LaRu4B4 (space group P42/n)
functional: r2SCAN
total magnetic moment per atom: 0.00 Bohr magnetons per atom